Compound, Space group, Case, Theory, Remark, Result, experiment
Ta2Se5, "Pmmn, No. 59", -, PBE+D3(BJ), -, E_f -0.33 eV/atom, -
L11 NiCu, R-3m, -, revPBE, doubtful, electronic density of states near the Fermi level (within about 0.2 eV) 0.828 states/eV per atom, -
NiCo2Si6 (001) surface, "Immm, No. 71", film 11.2 angstroms in thickness, DFT (PBE), -, workfunction 4.93 eV, -
ordered W0.5Mo0.5N, "P-6m2, No. 187", "O-on-N substitution, biaxial ε∥ = +1% on (0001), 12.5% O", DFT (PBE), -, electronic density of states near the Fermi level (within about 0.4 eV) 0.455 states/eV per atom, -
PbGeBi2Te5, "P1, No. 1", -, DFT (PBEsol), -, mh* (harmonic average over directions) 0.190 m_e, -
Al3Ga3As2PSb3 (10-10) surface, "P31m, No. 157", film 12.5 angstroms in thickness, HSE06@PBE, -, calculated minimum vertical band gap 1.663 eV, -
GaIn2P2As, "Imm2, No. 44", -, DFT (r2SCAN), -, mean atomic volume 24.6 Å^3/atom, -
Nb3S4 (0001) surface, "P6_3/m, No. 176", film 8.4 angstroms in thickness, r2SCAN+SOC, -, workfunction 4.40 eV, -
gray As, R-3m, "sheet, 2 layers", hybrid DFT (HSE06), -, calculated energy gap 0.35 eV, bulk As (grey amorphous): band gap = 1.2 eV (300 K)
GaSb-I, -, -, DFT (PBE), -, lattice parameter a 6.217 angstrom, "a = 6.094 Å (cubic, 298 K)"
SnCe2SiO8, "I-4m2, No. 119", -, SevenNet-l3i5 (machine-learned potential), -, "G_Hill 37.15 GPa; VRH-averaged elastic modulus E 102.2 GPa; maximum zone-centre phonon frequency ω_max of the modelled cell 814.5 cm-1; E_mix (ref. CeSiO4 and CeSnO4, both I41/amd) 22.83 meV/atom", -
Zn2CdMgO4 (11-20) surface, "P3m1, No. 156", film 6.7 angstroms in thickness, MACE-MPA-0 (machine-learned potential), -, γ_surf 0.82 J m⁻², -
WSiC2 (11-20) surface, "P3m1, No. 156", film 6.2 angstroms in thickness, r2SCAN+rVV10, -, γ_surf 2.44 J m⁻², -
PtS2, P-3m1, "sheet, 2 layers", r2SCAN+rVV10, -, ionization potential 6.06 eV, -
GaScMgO4 (11-20) surface, "R3m, No. 160", film 4.9 angstroms in thickness, revTPSS, doubtful: it includes the strain energy of another functional's geometry, γ_surf 1.33 J m⁻², -
B20 PtAl, P213, "(001) surface, 4.9 Å film", DFT (PBE), -, mean nearest-neighbour (NN) spacing 2.518 angstrom; film thickness measured between the outermost atomic centers 3.120 angstrom; smallest interatomic separation 2.499 angstrom, -